Calculated properties

compound & case & theory & remark & projection of the CBM state onto Br [%] & CBM spin splitting (minority − majority) [eV] \\
\hline
2H-MoS2 (space group P63/mmc) with Br replacing 1% of the S atoms (3.7×10²⁰ cm⁻³) & bulk layered, fixed cell of the undoped crystal (r2SCAN+rVV10), periodic neutral dopants, mirror-only m site, SOC excluded & TASK on r²SCAN+rVV10 geometries & not checked against measurements; another form is close in energy, and other methods may prefer it & 1.9 & -0.023 \\